Simulation summary

At the transition-state theory on r2SCAN+rVV10 level, the reaction Zr-O-H* + ZrCl4 → Zr-O-ZrCl3* + HCl (next cycle's ligand exchange; following O-H* + ZrCl4 → O-ZrCl3* + HCl and then O-ZrCl3* + H2O → O-ZrCl2(OH)* + HCl and then O-ZrCl2(OH)* + H2O → O-ZrCl(OH)2* + HCl and then O-ZrCl(OH)2* + H2O → O-Zr(OH)3* + HCl; the grafted Zr is bonded to one O and one OH of the surface) on (101)-oriented alpha-cristobalite SiO2 with a silanol number of 4.9 OH/nm2 (all single silanols) (cell area 1.63 nm²) (remark: this method missed its lab check on barriers; a lower path may exist; the products lie above the transition state) shows a log10 of the rate constant (s⁻¹) for reaction from the adsorbed state at 100 °C of -1.7, a log10 of the rate constant (s⁻¹) for reaction from the adsorbed state at 200 °C of 1.4, a log10 of the rate constant (s⁻¹) for reaction from the adsorbed state at 300 °C of 3.4 and a log10 of the rate constant (s⁻¹) for reaction from the adsorbed state at 400 °C of 4.8.

At the transition-state theory on HSE06-D3(BJ)//r2SCAN+rVV10 with a ωB97M-V cluster correction level, the reaction H* + H* → H2(g) (recombinative desorption) at neighbouring atoms of two dimers in one row (Ge-H and Si-H) on H/Ge(001)-(2×1) (2.56 nm² supercell) (remark: r2SCAN+rVV10 missed its lab check on barriers) shows a log10 of the rate coefficient for crossing the barrier, in s⁻¹, at 300 °C of -8.5, a log10 of the rate coefficient for crossing the barrier, in s⁻¹, at 400 °C of -5.2 and a log10 of the rate coefficient for crossing the barrier, in s⁻¹, at 500 °C of -2.8.